Computed values

| compound | space group | system | theory | remark | result |
|---|---|---|---|---|---|
| CuAl2-type In2Cu | #140 | - | HSE | - | frequency of the lowest Γ-point optical mode (negative values denote imaginary frequencies) 68.48 cm⁻¹ |
| Au2In3Sn intermetallic | #160 | - | TPSS | doubtful: it includes the strain energy of another functional's geometry | ΔEf -0.17 eV atom⁻¹ |
| GaY2Ag | Fm-3m | on the lattice of MgY2Ag | AM05 | - | density of states within about 0.2 eV of the Fermi energy 0.791 states/eV per atom; mean Fermi speed 2.562 10⁵ m/s |
| ordered Al0.5In1.5GeS | #5 | - | GGA-PBEsol | - | ΔEf -0.27 eV atom⁻¹ |
| Co7Ga intermetallic | #225 | - | r²SCAN+rVV10 | - | density of states within about 0.2 eV of the Fermi energy 0.745 states/eV per atom; spin polarisation near the Fermi level -67.29 %; maximum atom-resolved spin moment 1.915 Bohr magnetons |
| C40 tantalum digermanide | - | - | rev-vdW-DF2 | - | frequency of the lowest Γ-point optical mode (negative values denote imaginary frequencies) 70.31 cm⁻¹ |
| Ba3FeBi2O9 | P-3m1 | at 1.5 GPa | r²SCAN | - | cell length a 5.921 Å; c lattice constant 7.279 Å; mass per unit volume 7.737 g/cc; ⟨dNN⟩ 2.240 Å; shortest Fe–neighbor distance in the first coordination shell 2.007 Å; maximum first-shell bond length around iron 2.007 Å |
| lithium barium copper antimonide (LiBa2CuSb2) | #187 | - | LDA | doubtful: the gap is so narrow that the bands may be inverted | average electron effective mass 0.32 m_e |
| Ta2Nb2CN | #6 | - | SCAN | - | density of states within about 0.2 eV of the Fermi energy 0.395 states/eV per atom |
| ordered ZrSn0.5Ge0.5O4 | #65 | - | PET-OMAD-S (machine-learned potential) | - | B0 200 GPa |
| Ta4NiCo | I422 | +0.5% uniaxial strain along [001] | HSE | - | calculated bandgap energy 0.00 eV |
| NbHfTaC3 | Imm2 | - | PET-OMAD-S (machine-learned potential) | - | GH 156.7 GPa; VRH Young's modulus 394.4 GPa; ν_VRH 0.259; speed of sound (longitudinal, polycrystalline) 6.354 km s⁻¹; aggregate shear-wave velocity VS 3.625 km s⁻¹; θD from the mean sound velocity 533.9 K |
| magnesium beryllium tin phosphide (MgBeSn2P4) | #82 | - | GGA-PBEsol | - | calculated bandgap energy 1.04 eV |
| lithium yttrium sulfide (LiYS2) | #141 | +1.6% (001) biaxial strain, out-of-plane dimension fixed | GGA-PBEsol | - | static k value 22.5 |
| Mg3Nb2O8 | R-3m | - | r²SCAN+D3(BJ) | - | atomic volume 11.8 A^3/atom |
| CuPN2 | I-42d | -2.4% biaxial strain in the (110) plane | r²SCAN-L | - | atomic volume 9.4 A^3/atom |
| ZrRhNiIn intermetallic | #216 | - | LDA | - | density of states within about 0.2 eV of the Fermi energy 0.748 states/eV per atom; mean Fermi speed 3.715 10⁵ m/s |
| silver copper aluminum oxide (AgCuAl2O4) | #187 | - | GGA-PBEsol | - | atomic volume 10.4 A^3/atom |
| hcp aluminium | #194 | +1.6% uniaxial deformation along [0001] | r²SCAN | doubtful | strain-induced change in total energy 2.811 meV/atom |
| LuIn2Te2S2 | #8 | - | PET-OMAD-S (machine-learned potential) | - | ΔEf -0.73 eV atom⁻¹ |
| CuAgCl2 | P-4m2 | - | GGA-PBEsol | - | hole effective mass mh* harmonically averaged over directions 0.549 m_e; GH 4.53 GPa; VRH Young's modulus 13.17 GPa; second-order elastic constant C11 54.70 GPa; second-order elastic constant C12 36.85 GPa |
| ordered Ga0.875Al0.125S | #156 | +1% uniaxial deformation along [11-20] | PET-MAD-S 1.6+D3(BJ) (machine-learned potential) | without LO-TO splitting | highest-frequency Γ mode without LO–TO splitting 444 cm⁻¹ |
| NaInSeTe | R3m | - | r²SCAN+D3(BJ) | doubtful: it includes the strain energy of another functional's geometry | ΔEf -0.78 eV atom⁻¹ |
| hafnium titanium silicide (HfTiSi) | #129 | - | HSE | doubtful: it includes the strain energy of another functional's geometry | energy difference ΔE with respect to the P-62m phase 43.29 meV/atom |
| Sc2SbTe | R3m | - | r²SCAN | - | basal-plane ρe-ph at 300 K 43.81 uOhm cm; c-axis electron-phonon resistivity at 300 K 139.5 uOhm cm; electron-phonon interaction constant lambda 0.352; 300 K electron mean free path 4.017 nm |
| ordered Mg0.8Zn0.2Te | #119 | - | GGA-PBEsol | - | ΔEf -0.73 eV atom⁻¹ |
| ScSbSeTe2 | #12 | - | PET-MAD-S 1.6+D3(BJ) (machine-learned potential) | - | B0 27 GPa |
| LiGaSe2 | I-42d | - | N12 | - | ΔEf -0.85 eV atom⁻¹ |
| antiperovskite Sr3PbO | - | +2% isotropic strain within the (110) plane | vdW-DF2 | - | strain-induced change in total energy 6.220 meV/atom; mean biaxial stress (tension positive) 1.705 GPa |
| calcium cadmium copper oxide (Ca4CdCuO6) | #12 | - | PBEsol+DMFT | - | highest long-lived on-site d-electron moment in the paramagnetic (PM) phase 0.759 Bohr magnetons; instantaneous d-shell moment (maximum over sites) 0.912 Bohr magnetons |
| Ge5Si2C | #156 | -1.5% uniaxial deformation along [11-20] | r²SCAN | without LO-TO splitting | highest-frequency Γ mode without LO–TO splitting 743 cm⁻¹ |
| ZnInGa | P4/nmm | - | HSE | - | frequency of the lowest Γ-point optical mode (negative values denote imaginary frequencies) 45.63 cm⁻¹ |